Simulation summary

NaLiIn (space group I-4) | r2SCAN meta-GGA | V/N 26.2 Å³/atom
LuAuCd (space group P-62m) | r2SCAN meta-GGA | V/N 21.6 Å³/atom